Calculated properties

amorphous SiO2 with a surface OH density of 4.1 nm⁻², band of the bend of OH bonded to Si (mixed with the Si-O stretch of OH bonded to Si; the higher in wavenumber of 2 such; one mode per cell) at the reacting site before the step O-H* + O-SiCl3* → (O)2SiCl2* + HCl (earlier: SiCl4 binds at O-H and loses Cl as HCl), cell area 1.5 nm²; PBEsol (remark: such values missed their lab check in r2SCAN+rVV10; one small patch, and a learned potential made the glass); vibrational frequency in the harmonic approximation: 1049 cm⁻¹
fluorinated (001)-oriented m-HfO2 slab with 7.6 bridge-bonded F atoms per nm², N atom (bonded to 2 C and Hf, and to Hf of the surface; one of 2 alike) of intact adsorbed HfCp(NMe2)3, adsorbate coverage of 0.95 per nm²; PBEsol ΔSCF on r2SCAN+rVV10 geometries (remark: its lab check passed, but had no case like this; one of several forms of this termination; the surface is metastable, as it has a lower form); N 1s binding energy (referenced to the vacuum level of the adsorbate-free surface, calibrated to one measured line): 403.58 eV